Simulation summary

the H–Si–CH2–Si(O)–OCH3 surface dimer (ε = −1%) was studied in VASP (PBE, half hole), where its O 1s BE shift equals 0.33 eV and its Si(2p) core-electron binding energy shift at the left atom equals 0.55 eV.

Within RPBE, LuNi2Si2 (103) in I4/mmm is found to have a H adsorption energy (RPBE) of -0.24 eV, a N adsorption energy (RPBE) of -0.75 eV and a hydrogen adsorption energy minus nitrogen adsorption energy calculated with the RPBE functional of 0.51 eV.